DFT results

r2SCAN meta-GGA predicts that the (10-11) facet of Sr6Rh5O15 [R32] (terminated by half a layer of O, with Sr beneath and, on the other side, terminated by half a layer of O, with O beneath) has a mean surface energy γ of 1.25 J/m^2 and a mean tensile surface stress averaged over in-plane directions of 1.4 N/m.